DFT results

O vacancy with Mg in place of Hf beside it near the interface of amorphous HfO2 on amorphous In2O3, d_int = 0.0 Å (in a-HfO2, from interface #1) by hybrid DFT (HSE06) (remark: one site in one model; shallow levels aren't counted) -> thermodynamically stable charge state with E_F at the valence band maximum of amorphous In2O3 2 e, most stable charge state when E_F lies at the CBM of a-In2O3 0.00 e